Computed values

MgMo2O4 (Fd-3m)
functional: r²SCAN+U+rVV10, without spin-orbit coupling, over all directions
electron effective mass m*: 0.55 m_e

Sr2CaWO6 (Pmmn)
functional: HSE06 with spin-orbit coupling where it matters, over all directions
electron effective mass m*: 1.17 m_e

Zn2SiO4 (Pbca), carriers: electrons
functional: HSE06 with spin-orbit coupling where it matters, over all directions
electron effective mass m*: 0.38 m_e

Dy2S2Te (Immm)
functional: r²SCAN, without spin-orbit coupling, over all directions
electron effective mass m*: 0.43 m_e

ilmenite NaBiO3 (R-3)
functional: r²SCAN+rVV10
electron effective mass m*: 0.40 m_e

Li2O6SnTe (Pnn2)
functional: r²SCAN, without spin-orbit coupling, over all directions
electron effective mass m*: 0.46 m_e

AlCdLa3S7 (P63)
functional: r²SCAN
electron effective mass m*: 1.27 m_e

alpha-AlNaO2
functional: r²SCAN+rVV10
electron effective mass m*: 0.42 m_e

rhombohedral Al4C3
functional: HSE06 with spin-orbit coupling where it matters, over all directions
electron effective mass m*: 0.37 m_e

Bi15O24Sc (Pm)
functional: r²SCAN, without spin-orbit coupling, over all directions
electron effective mass m*: 0.37 m_e

Cd2GeO4 (Pnma)
functional: HSE06 with spin-orbit coupling where it matters, over all directions
electron effective mass m*: 0.32 m_e
experimental value: Cd2GeO4 (amorphous): electron mass 0.33 m_e

AgGaTe2 (I-42d)
functional: r²SCAN+rVV10
electron effective mass m*: 0.09 m_e

eulytine (Bi4O12Si3)
functional: r²SCAN+rVV10
electron effective mass m*: 2.27 m_e

Sr2MgUO6 (P21/c)
functional: HSE06 with spin-orbit coupling where it matters, over all directions
remark: or more
electron effective mass m*: 50.00 m_e

Ga6La4O15 (Ima2)
functional: HSE06 with spin-orbit coupling where it matters, over all directions
electron effective mass m*: 0.39 m_e

ZnV2O6 (C2/m)
functional: HSE06 with spin-orbit coupling where it matters, over all directions
electron effective mass m*: 2.90 m_e